Simulation summary

Q: What does DFT (r2SCAN) give for Ta at the grain boundary of a Σ3 (110) twist bicrystal of bcc Mo (with 1.19 solute atoms per square nanometre) (remark: this method missed its lab check; the solute's site lies off the boundary plane)?
A: The impurity segregation energy at its preferred segregation site, relative to its preferred site in bulk molybdenum (negative if bound) is 0.06 eV.